Calculated properties

With r2SCAN+rVV10, we obtain for a hexagonal Pd3In(0001) slab [P63/mmc] (6.8 Å thick film) a surface energy of 1.61 J/m2.
Calculations on a monoclinic NiAuSn3(110) slab [P21/c] (9.2 Å thick film) with hybrid DFT (HSE06) (remark: doubtful: it includes the strain energy of another functional's geometry) yield a surface energy of 0.46 J/m2.